Calculated properties

formula, case, theory, remark, average Co–O(phosphoryl) bond length [angstrom], mean cobalt–oxygen distance for inner-sphere water ligands [angstrom], count of donated hydrogen bonds to outer-sphere water, number of H-bonds accepted by the solute from the outer waters
aqueous-phase [Co(C2H7O7P2)(H2O)4]2+, "octahedral, singlet, ligand bound by 2 phosphoryl O, protonated at alcohol O and phosphoryl O ×3; ligand, in any protonation state: 1-hydroxyethane-1,1-diphosphonate", B3LYP-D4/C-PCM with 12 explicit outer waters, a species may have a lower form, 1.904, 1.918, 10, 4